Computed values

[DFT (PBEsol)] In2Ga3Sb5 (Imm2), (100) surface, 4.4 Å film: E_vac − E_CBM = 3.9 eV
[optB88-vdW] Re3Se4Cl (P-1), freestanding sheet, 2 layers: E_vac − E_CBM = 5.2 eV